180° polarization domain wall on the (010) plane of orthorhombic ZrO₂ (space group No. 29, Pca2_1), with the tetragonal pattern reversed and the polar layers in register, which is locally Pbca, at +2% biaxial strain across the polar axis by r2SCAN+rVV10 (remark: not checked against measurements) -> EDW 25.7 mJ/m², rigid-wall hopping barrier for one step, O staying in its cation tetrahedron 566.0 mJ/m², field that eliminates the Peierls barrier for rigid wall motion at 0 K, with oxygen retained in its cation tetrahedron 37 MV/cm, polarization step across the wall, oxygen staying in its cation tetrahedron 91.0 μC cm⁻², lattice expansion perpendicular to the wall plane -4 pm
180° polarization domain wall on the (100) plane of orthorhombic Hf₀.₅Zr₀.₅O₂ (space group No. 29, Pca2_1), with the tetragonal pattern reversed and the polar layers shifted by half a cell, cations ordered in planes that alternate along c by LDA on r2SCAN+rVV10 geometries (remark: not checked against measurements; the cell's two walls differ) -> EDW 759.8 mJ/m², rigid-wall hopping barrier for one step, O staying in its cation tetrahedron 228.7 mJ/m²
(101̄0)-plane 180° domain wall of wz-AgI, the zigzag inversion boundary IDB*, at +3% biaxial strain across the polar axis by LDA on r2SCAN+rVV10 geometries (remark: not checked against measurements) -> EDW 18.1 mJ/m², domain-wall migration barrier per unit area 86.1 mJ/m²
180° polarization domain wall on the (100) plane of orthorhombic HfO₂ (space group No. 29, Pca2_1), with the tetragonal pattern reversed and the polar layers in register by LDA on r2SCAN+rVV10 geometries (remark: not checked against measurements) -> EDW 258.6 mJ/m², barrier for the whole domain wall to move one step, with oxygen crossing the cation plane 39.6 mJ/m²
(112̄0)-plane 180° domain wall of wz-Ga₀.₆₈₃Sc₀.₃₁₇N, the armchair inversion boundary, one random arrangement of 240 sites by r2SCAN on r2SCAN+rVV10 geometries (remark: not checked against measurements) -> EDW 261 mJ/m², average activation energy per unit wall area for moving a flat domain wall by one step 180 mJ/m²
(112̄0)-plane 180° domain wall of wz-Al₀.₉₁₇Mg₀.₀₄₂Zr₀.₀₄₂N, the armchair inversion boundary, one random arrangement of 240 sites by HSE06 on r2SCAN+rVV10 geometries (remark: not checked against measurements) -> EDW 259 mJ/m², average activation energy per unit wall area for moving a flat domain wall by one step 283 mJ/m²
(112̄0)-plane 180° domain wall of wz-BeO, the armchair inversion boundary by LDA on r2SCAN+rVV10 geometries (remark: not checked against measurements) -> EDW 285.9 mJ/m², domain-wall migration barrier per unit area 307.2 mJ/m²
(101̄0)-plane 180° domain wall of wz-GaP, the zigzag inversion boundary IDB*, at -3% biaxial strain across the polar axis by LDA on r2SCAN+rVV10 geometries (remark: not checked against measurements) -> EDW 306 mJ/m², domain-wall migration barrier per unit area 619.4 mJ/m²
(101̄0)-plane 180° domain wall of wz-ZnO, the zigzag inversion boundary IDB*, at +5% biaxial strain across the polar axis by r2SCAN+rVV10 (remark: not checked against measurements) -> EDW 113.7 mJ/m², domain-wall migration barrier per unit area 84.3 mJ/m², zero-barrier field for rigid domain-wall motion at 0 K 7.3 MV/cm, polarisation change across the domain wall 122.4 μC cm⁻²
LiNbO₃ (space group R3c), 180° domain boundary on (112̄0), the Y wall, at +1% biaxial strain across the polar axis by HSE06 on r2SCAN+rVV10 geometries (remark: not checked against measurements) -> EDW 180.6 mJ/m², domain-wall migration barrier per unit area 33.2 mJ/m²
LiTaO₃ (space group R3c), 180° domain boundary on (101̄0), the X wall, at -3% biaxial strain across the polar axis by LDA on r2SCAN+rVV10 geometries (remark: not checked against measurements; the cell's two walls differ) -> EDW 101.4 mJ/m², domain-wall migration barrier per unit area 33.6 mJ/m²
180° domain wall on the (100) plane in tetragonal BaTiO₃, at -1.5% biaxial strain across the polar axis by HSE06 on r2SCAN+rVV10 geometries (remark: not checked against measurements) -> EDW 19 mJ/m²